First-principles data

| Crystal | Space group | Theory | Calculated smallest direct gap [eV] | Calculated Eg (with SOC) [eV] |
|---|---|---|---|---|
| KAlAs2S5 | P1 | HSE06 | 2.96 | 2.60 |